DFT results

crystal, space group, theory, result
Pt₂TiO₆, "Pbcn, orthorhombic", "r2SCAN+U, quasi-harmonic to first order", mean linear thermal expansion at 300 K by r2SCAN+U 4.9 10⁻⁶/K; mean linear thermal expansion from 300 to 1000 K by r2SCAN+U 6.3 10⁻⁶/K; mean Grüneisen parameter at 300 K by r2SCAN+U 1.21; thermal pressure coefficient at 300 K by r2SCAN+U 3.35 MPa/K
alpha-MnSe, "Fm3̄m, cubic", "r2SCAN+U, quasi-harmonic to first order", mean linear thermal expansion at 300 K by r2SCAN+U 16.9 10⁻⁶/K; mean linear thermal expansion from 300 to 1000 K by r2SCAN+U 17.3 10⁻⁶/K; mean Grüneisen parameter at 300 K by r2SCAN+U 1.82; thermal pressure coefficient at 300 K by r2SCAN+U 3.54 MPa/K
ilmenite-type NiMnO₃, -, "r2SCAN+U, quasi-harmonic to first order", mean linear thermal expansion at 300 K by r2SCAN+U 6.9 10⁻⁶/K; mean linear thermal expansion from 300 to 1000 K by r2SCAN+U 8.7 10⁻⁶/K; mean Grüneisen parameter at 300 K by r2SCAN+U 1.32; thermal pressure coefficient at 300 K by r2SCAN+U 4.12 MPa/K
Li₂VO₃, "C2/m, monoclinic", "r2SCAN+U, quasi-harmonic to first order", mean linear thermal expansion at 300 K by r2SCAN+U 18.0 10⁻⁶/K; mean Grüneisen parameter at 300 K by r2SCAN+U 1.64; thermal pressure coefficient at 300 K by r2SCAN+U 5.82 MPa/K
Ni2TiO4, Fd-3m, "r2SCAN+U, quasi-harmonic to first order", mean linear thermal expansion at 300 K by r2SCAN+U 6.3 10⁻⁶/K; mean linear thermal expansion from 300 to 1000 K by r2SCAN+U 7.8 10⁻⁶/K; mean Grüneisen parameter at 300 K by r2SCAN+U 1.20; thermal pressure coefficient at 300 K by r2SCAN+U 3.63 MPa/K
LaTiAsO₆, "P6₃22, hexagonal", "r2SCAN+U, quasi-harmonic to first order", mean linear thermal expansion at 300 K by r2SCAN+U 4.5 10⁻⁶/K; mean linear thermal expansion from 300 to 1000 K by r2SCAN+U 5.7 10⁻⁶/K; mean Grüneisen parameter at 300 K by r2SCAN+U 0.84; thermal pressure coefficient at 300 K by r2SCAN+U 2.01 MPa/K
Ag₄NiCo₂MnO₈, "P2/m, monoclinic", "r2SCAN+U, quasi-harmonic to first order", mean linear thermal expansion at 300 K by r2SCAN+U 10.1 10⁻⁶/K; mean linear thermal expansion from 300 to 1000 K by r2SCAN+U 12.3 10⁻⁶/K; mean Grüneisen parameter at 300 K by r2SCAN+U 1.62; thermal pressure coefficient at 300 K by r2SCAN+U 4.51 MPa/K
TiTa2O6, P42/mnm, "r2SCAN+U, quasi-harmonic to first order", mean linear thermal expansion at 300 K by r2SCAN+U 3.0 10⁻⁶/K; mean linear thermal expansion from 300 to 1000 K by r2SCAN+U 3.9 10⁻⁶/K; mean Grüneisen parameter at 300 K by r2SCAN+U 0.66; thermal pressure coefficient at 300 K by r2SCAN+U 1.78 MPa/K
rhombohedral CuScO₂, -, "r2SCAN+U, quasi-harmonic to first order", mean linear thermal expansion at 300 K by r2SCAN+U 4.0 10⁻⁶/K; mean linear thermal expansion from 300 to 1000 K by r2SCAN+U 5.4 10⁻⁶/K; mean Grüneisen parameter at 300 K by r2SCAN+U 0.65; thermal pressure coefficient at 300 K by r2SCAN+U 1.65 MPa/K; thermal expansion along a at 300 K by r2SCAN+U 5.9 10⁻⁶/K; thermal expansion along b at 300 K by r2SCAN+U 5.9 10⁻⁶/K
BeFeSiO₄, "R3, rhombohedral", "r2SCAN+U, quasi-harmonic to first order", mean linear thermal expansion at 300 K by r2SCAN+U 2.3 10⁻⁶/K; mean linear thermal expansion from 300 to 1000 K by r2SCAN+U 4.2 10⁻⁶/K; mean Grüneisen parameter at 300 K by r2SCAN+U 0.42; thermal pressure coefficient at 300 K by r2SCAN+U 1.03 MPa/K
CaMn₄O₅, "R3̄m, rhombohedral", "r2SCAN+U, quasi-harmonic to first order", mean linear thermal expansion at 300 K by r2SCAN+U 13.3 10⁻⁶/K; mean linear thermal expansion from 300 to 1000 K by r2SCAN+U 14.5 10⁻⁶/K; mean Grüneisen parameter at 300 K by r2SCAN+U 1.89; thermal pressure coefficient at 300 K by r2SCAN+U 5.82 MPa/K
FeCrO3, R3c, "r2SCAN+U, quasi-harmonic to first order", mean linear thermal expansion at 300 K by r2SCAN+U 5.6 10⁻⁶/K; mean linear thermal expansion from 300 to 1000 K by r2SCAN+U 7.2 10⁻⁶/K; mean Grüneisen parameter at 300 K by r2SCAN+U 1.19; thermal pressure coefficient at 300 K by r2SCAN+U 3.66 MPa/K
CuTi₂O₅, "C2/c, monoclinic", "r2SCAN+U, quasi-harmonic to first order", mean linear thermal expansion at 300 K by r2SCAN+U 6.9 10⁻⁶/K; mean linear thermal expansion from 300 to 1000 K by r2SCAN+U 8.3 10⁻⁶/K; mean Grüneisen parameter at 300 K by r2SCAN+U 1.19; thermal pressure coefficient at 300 K by r2SCAN+U 3.48 MPa/K
LaTiSbO6, P6322, "r2SCAN+U, quasi-harmonic to first order", mean linear thermal expansion at 300 K by r2SCAN+U 4.5 10⁻⁶/K; mean linear thermal expansion from 300 to 1000 K by r2SCAN+U 5.7 10⁻⁶/K; mean Grüneisen parameter at 300 K by r2SCAN+U 0.83; thermal pressure coefficient at 300 K by r2SCAN+U 1.89 MPa/K
MgNiO2, P4/mmm, "r2SCAN+U, quasi-harmonic to first order", mean linear thermal expansion at 300 K by r2SCAN+U 10.1 10⁻⁶/K; mean linear thermal expansion from 300 to 1000 K by r2SCAN+U 12.0 10⁻⁶/K; mean Grüneisen parameter at 300 K by r2SCAN+U 1.60; thermal pressure coefficient at 300 K by r2SCAN+U 5.53 MPa/K
Y4Cr2NbSbO14, C2/m, "r2SCAN+U, quasi-harmonic to first order", mean linear thermal expansion at 300 K by r2SCAN+U 10.5 10⁻⁶/K; mean linear thermal expansion from 300 to 1000 K by r2SCAN+U 11.8 10⁻⁶/K; mean Grüneisen parameter at 300 K by r2SCAN+U 2.26; thermal pressure coefficient at 300 K by r2SCAN+U 5.95 MPa/K